When Ge on Zn's site in zinc-blende ZnS (space group F-43m) (in its lowest form at each charge) is calculated with DD-r2SCAN (remark: not checked against measurements), the defect relaxation volume for q = 0 is 14.3 Å3, the slope of the defect formation energy versus biaxial strain in the (001) plane (tensile positive) for charge state 0 is -57 meV/% and the dE_f/dε (uniaxial stress ∥ [110], tensile ε > 0, q = 0) is -29 meV/%.
When an intermediate complex in the gas-phase protolytic reaction between TaCl₅ and N₂H₄ forming Ta(NH₂NH)Cl₄ and HCl (spin singlet, having only the reactant's H-N and the product's Ta-N among the reacting bonds) is calculated with ωB97M-V//ωB97X-D3(BJ) (remark: not checked against measurements), the 298 K enthalpy referenced to the isolated reactants is -23.1 kJ mol⁻¹.